LaPrI6 (Amm2) by r2SCAN+rVV10 (remark: 4f levels left out) => calculated band-gap energy 2.08 eV
Ba3Pt7Ag2 (R-3m) by r2SCAN => silver electric field gradient (Vzz) -14.3 ×10²¹ V/m², Ag quadrupolar asymmetry parameter ηQ 0.00
PmAcS3 (Pnma) by r2SCAN+rVV10 => electron DOS effective mass 0.43 m_0, conduction band effective density of states Nc at 300 K 7.2e+18 per cm³, CB1–CB2 separation 0.50 eV, effective hole mass 1.2 m_0, density of states effective mass of holes 2.2 m_0, effective density of states in the valence band at 300 K 8.2e+19 per cm³
NdIr2 (Fd-3m) by r2SCAN => Im ε_inter at ħω = 3 eV 19, Im ε_inter at ħω = 5 eV 7.5